Simulation summary

With r2SCAN+rVV10, we obtain for ordered Mg₀.₅Cd₀.₅I₂ (I4̄, No. 82) a volume per atom of 40.3 Å³ per atom. With Meep, on r2SCAN, we obtain for La₄CaN₄ (I4/m, No. 87) a wire-grid polarizer extinction ratio at 365 nm of 13.8 dB and a pass-axis transmittance of the wire grid at 365 nm of 70 %.